First-principles data

In the lab, Al2O3 (phase not stated) shows a mean surface energy of 0.905 J/m² (polycrystal). MACE-MPA-0 (machine-learned potential) predicts that a (11$\bar{2}$0) slab of rhombohedral Al$_2$O$_3$ in R$\bar{3}$ (4.8 Å thick layer) has a surface formation energy of 1.34 J/m2.
DFT-PBEsol predicts that a (11$\bar{2}$0) slab of WC-type NbN (5.9 Å thick layer) has a surface formation energy of 3.17 J/m2.
PET-OMAD-S+D3(BJ) (machine-learned potential) predicts that a (11$\bar{2}$0) slab of trigonal GaScN$_2$ in P3m1 (8.4 Å thick layer) has a surface formation energy of 1.84 J/m2.
MACE-MPA-0 (machine-learned potential) predicts that a (001) slab of orthorhombic CrTa$_2$Si$_6$ in C222 (6.5 Å thick layer) has a surface formation energy of 1.93 J/m2.
DFT-PBEsol gives the (100) surface of PdPb2Sn2 in P2/c (6.0 Å film) (remark: doubtful: it includes the strain energy of another functional's geometry) a surface formation energy of 0.29 J/m2.
DFT-r2SCAN predicts that the (010) surface of LaTaO4 in C2/c (11.4 Å film) has a surface formation energy of 1.16 J/m2.
DFT-PBE gives a (10$\bar{1}$1) slab of 3R-CaSi$_2$ in R$\bar{3}$m (19.4 Å thick layer) (remark: doubtful: it includes the strain energy of another functional's geometry) a surface formation energy of 0.93 J/m2.
PET-MAD-S 1.6 (machine-learned potential) predicts that a (11$\bar{2}$0) slab of rhombohedral Zn$_3$Cd$_2$S$_4$Se in R3m (7.9 Å thick layer) has a surface formation energy of 0.42 J/m2.